Simulation summary

potassium cyanide [R3m] (P = 20 GPa) was studied in TM, where its mean electron effective mass equals 0.63 electron masses. Within hybrid DFT (HSE06), ScIn6GaN8 [P3m1] is found to have a mean electron effective mass of 0.14 electron masses. Within DFT-PBEsol, Ag4SiGeS6 [P1] (+2% [100] uniaxial strain, lateral dimensions fixed) is found to have a mean electron effective mass of 0.14 electron masses. Within DFT (r2SCAN), Ba4Al6O12Te [I-43m] is found to have a mean electron effective mass of 0.38 electron masses. In2AlGaSe6 [R3m] was studied in r²SCAN+D4, where its mean electron effective mass equals 0.16 electron masses. Ti2RuNiBi2 [I-42d] ((001) biaxial strain, ε∥ = +1.6%, ε⊥ = 0) was studied in DFT (r2SCAN), where its mean electron effective mass equals 0.96 electron masses. Within MS2, an atomically thin sheet of cadmium diiodide is found to have a mean electron effective mass of 0.49 electron masses. Al4GaAs5 [I-4] was studied in MGGAC (remark: doubtful), where its mean electron effective mass equals 0.33 electron masses. Within vdW-DF-cx, BaPbHf2O6 [Pmm2] is found to have a mean electron effective mass of 0.92 electron masses. C2H6IP [Pbca] was studied in r²SCAN+D3(BJ)-ATM, where its mean electron effective mass equals 1.75 electron masses. germanium(IV) selenide [I-42d] (+0.8% isotropic strain within the (001) plane) was studied in DFT (r2SCAN), where its mean electron effective mass equals 0.67 electron masses. CaMgMo2N6 [P1] was studied in DFT-PBEsol (remark: doubtful: it relaxed to a cell whose proportions differ from the given one's by over 8%), where its mean electron effective mass equals 0.72 electron masses.